Formula  Space group  Method  Result
BiScO4  Pca2_1  r²SCAN+rVV10  computed band-gap energy 1.57 eV
Cd2BeO3  Cmc2_1  r²SCAN  Eb (hydrogenic donor) 33.9 meV; effective donor Bohr radius aD 19.1 angstrom; static relative permittivity εr screening a point charge 11.1
CuCd2GaS4  Cm  the study of doping limits (r²SCAN, against HSE06's band edges)  n-type doping limit below the conduction band minimum 0.41 eV; EF − EV at the p-type doping limit 0.23 eV
Cu2Ti3O7  P-1  r²SCANh  computed lowest direct bandgap 2.08 eV; ρ_calc 4.34 g/cm3; E_compound − E_competing phases 31 meV per atom
Mg2ZnTeO6  Pna2_1  HSE06  computed band-gap energy 4.32 eV
AgCuBeSiTe4  I-4  HSE06+D3  atomic volume 25.3 Å3/atom
Ca6Ga2As2Se5  R3m  r²SCAN+rVV10  magnetization M 0.00 μB/atom
ScOF  P4_2/m  a learned potential, on slabs that it relaxed and DFT didn't  area-weighted surface energy of the Wulff shape (MLIP-relaxed slabs, no DFT relaxation) 0.83 J m⁻²; area fraction of the dominant facet family in the Wulff shape (MLIP-relaxed slabs, no DFT relaxation) 58 %; flatness of the Wulff polyhedron based on surface slabs relaxed only with a machine-learned force field 1; equilibrium morphology elongation (slabs optimised with an ML potential, not with DFT) 2.13; Wulff particle sphericity Ψ (surface slabs relaxed by a machine-learning force field, not DFT) 0.83
MnIn15Te7Se16I  Cm  r²SCAN+rVV10  ρ_calc 4.97 g/cm3; E_compound − E_competing phases 24 meV per atom; cohesive energy 3.22 eV atom⁻¹
LiCuAl2S4  I-4  a fit to the RPA's screening (on r²SCAN's bands)  range-separation parameter of the model dielectric function 1.25 Å⁻¹
ZnHfSiO4F2  Pna2_1  r²SCAN  ρ_calc 5.83 g/cm3; E_compound − E_competing phases 51 meV per atom; cohesive energy 5.96 eV atom⁻¹
CsAuSn15Te15  P1  r²SCAN  ρ_calc 6.22 g/cm3; E_compound − E_competing phases 43 meV per atom; cohesive energy 2.99 eV atom⁻¹